| Crystal | Case | Functional | Remark | Energy cost of releasing the etch product from the surface into the gas phase [eV] |
|---|---|---|---|---|
| HfF$_4$ (100) with one HfF$_4$ unit added | reaction Hf(OCH3)4* → Hf(OCH3)4(g) at the added Hf atom (originally bonded to 6 F), 1.52 nm² cell | RPBE//r²SCAN+rVV10 | not checked against measurements | -0.67 |
| (111) surface of SrF$_2$ | reaction SrBr* + F* → Sr vacancy + SrFBr(g) at a top Sr atom (originally bonded to 7 F), 1.29 nm² cell | HSE06-D3(BJ)//r²SCAN+rVV10 | not checked against measurements | 6.62 |
| GaF$_3$ (01$\bar{1}$2) with one GaF$_3$ unit added | reaction Ga(OCH3)3* → Ga(OCH3)3(g) at the added Ga atom (originally bonded to 6 F), 2.01 nm² cell | RPBE//r²SCAN+rVV10 | not checked against measurements | 1.66 |
| fluorinated m-ZrO$_2$($\bar{1}$11), F areal density 18.0 × 10¹⁴ cm⁻² | reaction Zr(hfac)4* → Zr vacancy + Zr(hfac)4(g) at a top Zr atom (originally bonded to 6 F; already out on the surface, 6.4 Å from its lattice site), in a rebuilt form of the surface, 1.33 nm² cell | RPBE//r²SCAN+rVV10 | not checked against measurements; crowded by its periodic images; the last uptake includes an O atom's return to its site; the surface has many rebuilt forms, and lower ones may exist; the surface is metastable, as it has a lower form | -2.14 |
| MnCl2(10-14) | reaction Mn(SCH3)* + Cl* → Mn vacancy + MnCl(SCH3)(g) at a top Mn atom (originally bonded to 5 Cl), 1.58 nm² cell | RPBE//r²SCAN+rVV10 | not checked against measurements | 1.17 |
| fluorinated β-phase Ga$_2$O$_3$(010) with 11.6 F per square nanometre | reaction Ga(CF3COO)* + 2 F* → Ga vacancy + GaF2(CF3COO)(g) at a top Ga atom (originally bonded to 3 F and 2 O), 1.37 nm² cell | ωB97M-V//r²SCAN+rVV10 | not checked against measurements; the surface is metastable, as it has a lower form | 5.60 |
| (110) surface of MgF$_2$ | reaction Mg(CF3COO)* + F* → Mg vacancy + MgF(CF3COO)(g) at a top Mg atom (originally bonded to 5 F), 1.58 nm² cell | r²SCAN+rVV10 | not checked against measurements | 6.21 |
| (100) surface of HfF$_4$ | reaction Hf(DME)* + 4 F* → Hf vacancy + HfF4(DME)(g) (DME = 1,2-dimethoxyethane) at a top Hf atom (originally bonded to 6 F), 1.52 nm² cell | rev-vdW-DF2//r²SCAN+rVV10 | not checked against measurements | 3.02 |
| (01$\bar{1}$2) surface of InF$_3$ | reaction In(dmae)3* → In vacancy + In(dmae)3(g) (dmae = 2-dimethylaminoethoxide) at a top In atom (originally bonded to 6 F), 1.17 nm² cell | ωB97M-V//r²SCAN+rVV10 | not checked against measurements; crowded by its periodic images | 5.07 |
| bare Cr2O3(01-12) | reaction Cr(HCOO)3* + 3 H* (on O) → Cr vacancy holding 3 H + Cr(HCOO)3(g) at a top Cr atom (originally bonded to 5 O), 1.32 nm² cell | r²SCAN+rVV10 | not checked against measurements; a state may be metastable; the last uptake includes an O atom's return to its site | 5.70 |
| α-AlF$_3$(01$\bar{1}$2) with a single AlF$_3$ ad-unit | reaction Al(THF)2* + 3 F* → AlF3(THF)2(g) at the added Al atom (originally bonded to 5 F), 1.92 nm² cell | rev-vdW-DF2//r²SCAN+rVV10 | not checked against measurements; a state may be metastable | 3.15 |
| SnF4(001) | reaction Sn(C2H5)3* + F* → Sn vacancy + SnF(C2H5)3(g) at a top Sn atom (originally bonded to 6 F), 1.65 nm² cell | HSE06-D3(BJ)//r²SCAN+rVV10 | not checked against measurements; a state may be metastable | 2.51 |